With r2SCAN-D4/SMD//B3LYP-D4, we obtain for the wet-etch step in which aqueous HF2⁻ breaks the Sn-O bond of the SnO2 cluster model Sn(OH)3-OSn(OH)3 (plus 3 explicit H2O, etchant conc. 1 M, route beginning with attachment of the incoming group to the metal) (remark: this method missed its lab check; includes the metal's uptake of water; the metal may hold too few waters; forms with a further bridge, which can be much lower, were left out) a ΔG_PC relative to isolated reactants (T = 25 °C) of -117.9 kJ/mol. Calculations on Si–O bond cleavage by H2O in the PSG cluster model SiF3-OPO(OH)2 in aqueous solution (neat H₂O, associative path, 3 added explicit H₂O) with PBE0-D3(BJ)/SMD//B3LYP-D4 (remark: this method missed its lab check) yield a ΔG_PC relative to isolated reactants (T = 25 °C) of -41.3 kJ/mol. With ωB97M-V/C-PCM//B3LYP-D4, we obtain for H3O⁺-promoted acid hydrolysis of the Si–O bond of the SiF3–OB(OH)2 cluster in water (model of borosilicate glass) (extra explicit waters: 3, etchant: 1 M, mechanism: associative) (remark: this method missed its lab check; probably too high, as the hydronium must stay beside the bond) a ΔG_PC relative to isolated reactants (T = 25 °C) of 52.2 kJ/mol. With r2SCAN-D4/SMD//B3LYP-D4, we obtain for the wet-etch step in which aqueous OH⁻ breaks the Si-Ge bond of the SiGe cluster model SiH(SiH3)2-GeH3 (extra explicit waters: 3, etchant: 1 M, mechanism: associative) (remark: this method missed its lab check) a ΔG_PC relative to isolated reactants (T = 25 °C) of -43.9 kJ/mol. Calculations on the aqueous-phase breaking of the Ge-H bond of Ge(OH)3-H by the F⁻ ion (extra explicit waters: 3, etchant: 1 M, mechanism: associative) with ωB97M-V/C-PCM//B3LYP-D4 (remark: this method missed its lab check) yield a ΔG_PC relative to isolated reactants (T = 25 °C) of -19.1 kJ/mol. With r2SCAN-D4/SMD//B3LYP-D4, we obtain for the aqueous cleavage of the Si-F bond of Si(OSiH3)3-F (a cluster model of fluorinated SiO2) by water (helped by F⁻) (extra explicit waters: 3, etchant: 1 M, mechanism: associative) (remark: this method missed its lab check) a ΔG_PC relative to isolated reactants (T = 25 °C) of 18.6 kJ/mol. With r2SCAN-D4/SMD//B3LYP-D4, we obtain for the aqueous cleavage of the Al-O bond of Al(OH)2(H2O)-OSi(OH)3 (a cluster model of a silicate of Al) by HF (3 further explicit waters, etchant at 1 mol/L, a path on which the metal first binds the new group) (remark: this method missed its lab check; includes the metal's uptake of water; the metal may hold too few waters; forms with a further bridge, which can be much lower, were left out) a ΔG_PC relative to isolated reactants (T = 25 °C) of -36.5 kJ/mol. With r2SCAN-D4/SMD//B3LYP-D4, we obtain for F⁻-mediated splitting of Ge(OH)3-SiH3 (SiGe model cluster) at its Ge–Si bond under aqueous conditions (extra explicit waters: 3, etchant: 1 M, mechanism: associative) (remark: this method missed its lab check) a ΔG_PC relative to isolated reactants (T = 25 °C) of -8.6 kJ/mol. With r2SCAN-D4/SMD//B3LYP-D4, we obtain for the reaction of the F⁻ anion with the silicon nitride model compound SiF3-NH2 to break the Si–N bond under aqueous conditions (extra explicit waters: 3, etchant: 1 M, mechanism: associative) (remark: this method missed its lab check) a ΔG_PC relative to isolated reactants (T = 25 °C) of -64.5 kJ/mol. With ωB97M-V/C-PCM//B3LYP-D4, we obtain for the aqueous cleavage of the Sn-O bond of Sn(CH3)(OH)2-OSn(OH)2CH3 (a cluster model of a tin-oxo resist) by H2O2 (keeping its O-O bond) (plus 3 explicit H2O, etchant conc. 1 M, route beginning with attachment of the incoming group to the metal) (remark: this method missed its lab check; includes the metal's uptake of water; the metal may hold too few waters; forms with a further bridge, which can be much lower, were left out) a ΔG_PC relative to isolated reactants (T = 25 °C) of 3.5 kJ/mol. With r2SCAN-D4/SMD//B3LYP-D4, we obtain for the Ti(OH)3-OTi(OH)3 + HF2⁻ + NH4⁺ reaction (aqueous, Ti-O cleavage, TiO2 cluster model) (microsolvated by 3 additional H2O, c(preassociated etchant) = 1 mol/L, entering ligand first adds to the metal center) (remark: this method missed its lab check; includes the metal's uptake of water; the metal may hold too few waters; forms with a further bridge, which can be much lower, were left out) a ΔG_PC relative to isolated reactants (T = 25 °C) of -26.6 kJ/mol. Calculations on the aqueous oxidation of the Si-Si bond of SiF-Si across the dimer of a nine-atom cage cut from Si(100) and capped with H (a cluster model of silicon) by HO2⁻ (microsolvated by 3 additional H2O, c(etchant) = 1 mol/L, oxidation in multiple steps) with PBE0-D3(BJ)/SMD//B3LYP-D4 (remark: this method missed its lab check) yield a ΔG_PC relative to isolated reactants (T = 25 °C) of -506.4 kJ/mol. With ωB97M-V/C-PCM//B3LYP-D4, we obtain for the wet-etch step in which aqueous HF2⁻ breaks the Si-O bond of the SiO2 cluster model Si(OH)F2-OSi(OH)3 (extra explicit waters: 3, etchant: 1 M, mechanism: associative) (remark: this method missed its lab check) a ΔG_PC relative to isolated reactants (T = 25 °C) of -24.8 kJ/mol. Calculations on the aqueous-phase reaction of HF plus H3O⁺ with the zirconium silicate model cluster Zr(OH)3–OSi(OH)3 that breaks the Zr–O bond (microsolvated by 3 additional H2O, c(preassociated etchant) = 1 mol/L, entering ligand first adds to the metal center) with ωB97M-V/C-PCM//B3LYP-D4 (remark: this method missed its lab check; includes the metal's uptake of water; the metal may hold too few waters; forms with a further bridge, which can be much lower, were left out) yield a ΔG_PC relative to isolated reactants (T = 25 °C) of -111.5 kJ/mol. With ωB97M-V/C-PCM//B3LYP-D4, we obtain for the aqueous oxidation of the Si-Si bond of SiH2-SiH2 in the ring SiH2(SiH2)3 (a cluster model of amorphous silicon) by HO2⁻ (microsolvated by 3 additional H2O, c(etchant) = 1 mol/L, oxidation in multiple steps) (remark: this method missed its lab check) a ΔG_PC relative to isolated reactants (T = 25 °C) of -543.9 kJ/mol. Calculations on Sn–O bond cleavage by F⁻ in the tin silicate cluster model Sn(OH)3-OSi(OH)3 in aqueous solution (plus 3 explicit H2O, etchant conc. 1 M, route beginning with attachment of the incoming group to the metal) with r2SCAN-D4/SMD//B3LYP-D4 (remark: this method missed its lab check; includes the metal's uptake of water; the metal may hold too few waters; forms with a further bridge, which can be much lower, were left out) yield a ΔG_PC relative to isolated reactants (T = 25 °C) of -58.9 kJ/mol.